First-principles data

rev-vdW-DF2 gives RuHCl(CO)$_3$ on Al-terminated RuAl(100) (remark: some starts fell apart, so it may be short-lived) a d_Ru–Cl of the adsorbed species of 2.55 Å and a d_Ru–H of the adsorbed species of 1.66 Å.